compound & system & method & remark & E(TS) − E(separated reactants) [eV] & backward activation energy E$_a$,b (adsorbed products as reference) [eV] \\
\hline
amorphous SiO2 with 1.4 free OH per nm² & etch step (*O)3SiF + HF(g) + HF(g) → (*O)2SiF2 + *OH + HF(g) (HF breaking the Si-O back bond, with a second HF as the proton's relay), at the Si that starts bonded to F at 1.58, O at 1.62, O at 1.64 and O at 1.66 Å, whose 1.66 Å bond breaks, 1.45 nm² cell & HSE06-D3(BJ)//r2SCAN+rVV10 & r2SCAN+rVV10 missed its lab check on barriers; one patch of a glass that a learned potential made; one site of one small amorphous model; the surface is metastable, as it has a lower form & -0.09 & 2.06 \\